crystal	symmetry	system	functional	volume per atom [A^3/atom]
TiV2W	Immm	-1% biaxial strain in the (100) plane	hybrid DFT (HSE06)	14.5
Hf5TaVC3	P3m1	pressure: 1.5 GPa	PET-OMat-S (machine-learned potential)	16.0
Y2Mn3NiSi4	P-4m2	-	DFT-PBEsol	14.9
ScPt5Sb	P4/mmm	-	HISS	17.0
BaAg2SiSe2Te2	Fmm2	uniaxial strain ε = +3% along [001]	SOGGA	27.8
RbNaRuF6	P312	-	DFT (r2SCAN)	18.3
MgLa2NiIn	P4/mmm	-	DFT-PBEsol	27.1
VSn3S2Se6	P3m1	-	rev-vdW-DF2	23.9